Within r2SCAN, the LiLa₈Ag₇O₁₆ (-1 2 1) surface [P-1] is found to have a surface formation energy of 0.57 J m-2.
Within r2SCAN+rVV10, AgS2 [P21/c] is found to have a shear elastic modulus of 11 GPa and a Young's modulus (Y) of 29 GPa.
RbPaF₆ [Cmme] was studied in HSE06, where its calculated band gap Eg equals 6.38 eV.
Mg₂SnGeP₄ [I-4] (carriers: electrons) was studied in HSE06, where its HSE06 conduction-band effective mass in the light-mass direction equals 0.40 m₀, its effective mass m* of electrons along the axis of largest mass from the HSE06 hybrid functional equals 0.49 m₀, its n-type DOS effective mass md* at the HSE06 level equals 0.57 m₀, its assured DOS mass md* for electrons from HSE06 equals 0.41 m₀, its HSE06 Fermi surface complexity factor for electrons equals 1.6 and its assured Fermi surface complexity factor for electrons from HSE06 equals 1.1.